Simulation summary

| Crystal | Case | Theory | Remark | Average length of the stretching bonds [Å] |
|---|---|---|---|---|
| α-cristobalite SiO2(101) with 4.9 single silanols per nm² | band of the O-H stretch of OH bonded to Mo (one mode per cell) at the reacting site after the step O-MoCl4* + H2O + H2O → O-MoCl3(OH)* + HCl + H2O (earlier: MoCl5 binds at O-H and loses Cl as HCl), 1.6 nm² cell | rev-vdW-DF2 | the product may have lower forms | 0.981 |